Simulation summary

We ran DFT (r2SCAN) on a random alloy of V3Se2Te2 [C2/m] and found that its E_form is -0.79 eV/atom.
We ran DFT (r2SCAN) on the (100) facet of MoAl2O6 [P42/mnm] (3 O termination above Al2Mo) and found that its energy of occupied surface states above the valence band maximum is 0.57 eV and its azimuthally averaged tensile surface stress is 0.4 N/m.
When the (10-1) facet of Y3VO8H3 [P21/m] (Y termination above O3H2) is calculated with r2SCAN+U, the specific surface energy is 0.89 J/m².
When SnAuF6 [P-1] is calculated with r2SCAN+rVV10, the monolayer electron affinity χ is 6.93 eV, the overall nucleus-to-nucleus thickness of the 2D sheet is 3.09 Å, the d_interlayer (bulk) is 4.00 Å and the closest interlayer contact distance is 2.66 Å.
When the (10-11) facet of InGeTe2 [R-3m] (In termination above Te) is calculated with r2SCAN+rVV10, the WF is 4.23 eV.
When the (100) facet of tungstia [P212121] (W termination above O, from the bulk band edges) is calculated with hybrid DFT (HSE06), the ionization potential (IP) is 9.45 eV.
When F on O's site next to F on O's site in cubic Sc2O3 [Ia-3] is calculated with DFT (r2SCAN), the binding energy E_b ((F_O–F_O)[2+] from F_O[+] + F_O[+], positive if bound) is -0.24 eV, the binding energy E_b ((F_O–F_O)[0] from F_O[0] + F_O[0], positive if bound) is 0.15 eV, the binding energy E_b ((F_O–F_O)[-] from F_O[-] + F_O[0], positive if bound) is 0.22 eV and the binding energy E_b ((F_O–F_O)[2-] from F_O[-] + F_O[-], positive if bound) is -0.02 eV.
We ran DFT (r2SCAN) on the (102) facet of Mo2WNbB4 [Amm2] (Mo termination above 2 B and W) and found that its WF is 4.63 eV.
We ran DFT (r2SCAN) on the (110) facet of ZrSi2O6 [C2/c] (O termination above ZrO) and found that its specific surface energy is 0.97 J/m².
We ran r2SCAN+rVV10 with HSE06 band edges on a H interstitial in thorium nitride bromide [P4/nmm] (in the growth that favours it most) and found that its E_form at the VBM (q = +1) is -0.52 eV and its E_form at the VBM (q = -1) is 4.41 eV.
When the (0001) surface of LaIr3Si7 [R-3c] (ending in 3 Si over Ir3Si, from the bulk band edges) is calculated with hybrid DFT (HSE06), the ionization potential (IP) is 5.12 eV.
We ran r2SCAN with HSE06 band edges on a Be dopant on a B site in Pb6B10O21 [P-1] (site 2i at 0.44 0.57 0.8) (remark: further charges may be stable) and found that its zero-phonon line (ZPL) for electron capture at q = 0 is 3.42 eV, its Franck–Condon relaxation energy on electron trapping by the 0 charge state is 1.32 eV, its average phonon energy for electron capture in charge state 0 is 85 meV, its classical nonradiative multiphonon (NMP) barrier for electron capture in charge state 0 is 0.84 eV, its luminescence band maximum for radiative capture of an electron by the defect with charge 0 is 2.10 eV and its PL band width W(300 K) for electron capture by the 0 state is 0.82 eV.
We ran DFT (r2SCAN) on a neutral Al vacancy in σ-Ta2Al [P42/mnm] (site 2a at 0 0 0, Al-rich) and found that its formation energy before geometry optimization is 3.67 eV and its net moment change is 0.0 Bohr magnetons.
When Be on Sn's site in Ag2BeSnSe4 [I-42m] is calculated with r2SCAN+rVV10 with HSE06 band edges (remark: further charges may be stable), the number of unpaired spins in charge state 0 is 2 and the number of unpaired spins in charge state -1 is 1.
We ran DFT (r2SCAN) on the (101) facet of Si2BP [I-42d] (P termination above Si, from the bulk band edges) and found that its ionization potential (IP) is 5.52 eV.
When the (100) facet of Cr2FeSe4 [C2/m] (half a layer of Fe termination above Se) is calculated with DFT (r2SCAN), the specific surface energy is 0.56 J/m².
When interstitial O in MgSe2O5 [Pbcn] is calculated with hybrid DFT (HSE06) (remark: further charges may be stable), the ε(0/2-) − E_v is 2.35 eV and the E_c − ε(0/2-) is 2.05 eV.
We ran DFT (r2SCAN) on the (001) facet of Zr3Sr5F22 [P21212] (Sr termination above Sr and 2 F, from the bulk band edges) and found that its ionization potential (IP) is 8.16 eV.
We ran DD-RSH-CAM on a Mg dopant on a Na site in AgNa3O2 [Ibam] (site 4a at 0 0 0.25) and found that its ε(+/0) − E_v is 3.38 eV and its E_c − ε(+/0) is 0.20 eV.
We ran r2SCAN with HSE06 band edges on a Mg vacancy in Mg4Bi2O9 [P-3c1] (site 4d at 1/3 2/3 0.31) (remark: further charges may be stable) and found that its ε(3+/2+) − E_v is 0.83 eV, its E_c − ε(3+/2+) is 2.02 eV, its ε(2+/+) − E_v is 0.83 eV, its E_c − ε(2+/+) is 2.01 eV, its ε(+/-) − E_v is 1.45 eV and its E_c − ε(+/-) is 1.40 eV.
When the (Hf_Si + Si_Hf) defect complex in Hf5Si4 [P41212] (charge: 0) is calculated with DFT (r2SCAN) (remark: ends as another defect, in which an exchanged atom lies far from the site that it was given), the formation energy of a pair of neighbouring anti-site defects is 3.71 eV.
We ran DD-RSH-CAM on a Pb dopant on a Bi site in kyawthuite (bismuth antimonate) and found that its ε(+/0) − E_v is 1.07 eV, its E_c − ε(+/0) is 3.99 eV, its ε(0/-) − E_v is 1.66 eV and its E_c − ε(0/-) is 3.40 eV.
When double perovskite barium indium niobate is calculated with DFT (r2SCAN), the shortest Nb–O distance is 1.99 Å, the shortest In–O distance is 2.16 Å and the shortest Ba–O distance is 2.94 Å.
When an Al dopant on a Mg site in MgSrB2O5 [P21/c] is calculated with DD-RSH-CAM, the ε(+/-) − E_v is 7.27 eV and the E_c − ε(+/-) is 1.72 eV.